First-principles data

clean TiN(100) surface, surface N atom (bonded to 5 Ti, and to Al of the adsorbate; level with the adsorbate-free surface's top heavy atom) beside intact adsorbed AlHMe2, coverage 0.86 per nm²
functional: r²SCAN on r²SCAN+rVV10 geometries
Bader charge of N (ground state): -2.00 e
Bader charge of N (with the core hole, counting its charge): -1.62 e

amorphous Si2N2O surface with NH2, OH and NH densities of 1.7, 3.4 and 3.4 nm⁻², respectively, surface N atom (bonded to 2 H and Si, and to Hf of the adsorbate; donating an H bond to O; 0.5 Å below the adsorbate-free surface's top heavy atom; one of 2 alike) beside intact adsorbed HfF4, coverage 0.85 per nm²
functional: r²SCAN on r²SCAN+rVV10 geometries
remark: one small patch, and a learned potential made the glass; the surface is metastable, as it has a lower form
Bader charge of N (ground state): -1.68 e
Bader charge of N (with the core hole, counting its charge): -1.47 e

a-HfO2 (6.7 OH/nm²), N atom (bonded to 2 C and Ta, and to Hf of the surface) of intact adsorbed Ta(NMe2)5, coverage 0.84 per nm²
functional: r²SCAN on r²SCAN+rVV10 geometries
remark: one small patch, and a learned potential made the glass; a bond of the surface opens
Bader charge of N (ground state): -1.27 e
Bader charge of N (with the core hole, counting its charge): -1.19 e
adsorbate's gain of Bader electrons with the core hole (which overstates the charge transfer): 0.16

additional N atom in a-Ru72B28, in one cell, at the most stable site, with nearby atoms Ru 1.95, Ru 1.97, Ru 1.98, Ru 1.98, Ru 2.49 Å away
functional: r²SCAN
remark: a learned potential made the glass
Bader charge of N: -0.96 e
rough partial volume of N: 6.3 Å³
largest displacement of a host atom (one of B): 0.69 Å

Ni3Al (space group Pm-3m), N trapped at a vacancy of Al, N next to 5 Ni, one Ni atom moved from its own site to a site of Al
functional: r²SCAN
remark: run without spin, though r2SCAN would give the crystal moments
Bader charge of N: -0.99 e
Bader volume of N: 8.3 Å³

wurtzite aluminum nitride, Al-site Hf adjacent to H in an interstitial position, charge 0
functional: r²SCAN
Bader charge of N (one atom 3.4 Å from the defect's centre): -2.39 e
Bader charge of Al (one atom 3.5 Å from the defect's centre): 2.40 e
Bader charge of N (mean over 2 atoms 4.1 Å from the defect's centre): -2.39 e
Bader charge of Al (one atom 4.5 Å from the defect's centre): 2.40 e
Bader charge of Al (one atom 4.7 Å from the defect's centre): 2.40 e
Bader charge of Al (one atom 5.3 Å from the defect's centre): 2.40 e

corundum (alumina), Al-site Ca adjacent to O-site N, charge 0, atom: N with 1 O at 1.60 Å, 3 Al at 1.87 to 1.93 Å and 1 Ca at 2.21 Å, part of the defect
functional: r²SCAN
Bader charge of N (ground state): -1.32 e

Cl/Si(100)-(2×1) (1 ML, one Cl per dimer atom), N atom (in C6H18AlN3; bonded to 2 C and Al, and to Si of the surface) of reacted Al(NMe2)3 (turned into C6H18AlClN3 (with Cl from the slab, on Si)), coverage 0.85 per nm²
functional: r²SCAN on r²SCAN+rVV10 geometries
remark: other products may be lower
Bader charge of N (ground state): -1.57 e
Bader charge of N (with the core hole, counting its charge): -1.36 e
adsorbate's gain of Bader electrons with the core hole (which overstates the charge transfer): 0.22

hexagonal boron nitride, antisite B on the N sublattice adjacent to N-site O, at the measured lattice, charge +1, atom: N with 3 B at 1.41 to 1.47 Å, 2.5 Å from the defect
functional: r²SCAN
Bader charge of N (ground state): -2.21 e
change in the Bader charge of N (from the perfect crystal): 0.01 e

wurtzite GaN (space group P63mc), F on N's site next to Zn on Ga's site, charge +1
functional: r²SCAN
Bader charge of N (mean over 2 atoms 4.1 Å from the defect's centre): -1.60 e

β-Si3N4 (space group P63/m), interstitial Ir, charge -3, atom: N with 4 Si at 1.80 to 1.95 Å, 2.8 Å from the defect
functional: r²SCAN
Bader charge of N (ground state): -2.27 e
change in the Bader charge of N (from the perfect crystal): 0.04 e

F-terminated amorphous SiO2 (4.1 F nm⁻²), N atom (bonded to 3 H, and to Si of the surface; donating an H bond to F) of intact adsorbed NH3, coverage 0.69 per nm²
functional: r²SCAN on r²SCAN+rVV10 geometries
remark: one small patch, and a learned potential made the glass; the surface is metastable, as it has a lower form
Bader charge of N (ground state): -1.30 e
Bader charge of N (with the core hole, counting its charge): -1.45 e
adsorbate's gain of Bader electrons with the core hole (which overstates the charge transfer): 0.14